NiSi (nickel monosilicide) in Pmmn (+1.2% biaxial strain in the (001) plane) was studied in PET-OMAD-S (machine-learned potential), where its strain energy equals 3.015 meV per atom and its average in-plane stress (tensile positive) equals 3.510 GPa.